Simulation summary

## Ag₂HfCl₆ (#162)
SevenNet-l3i5+D3(BJ) (machine-learned potential) results
bulk modulus B0: 17 GPa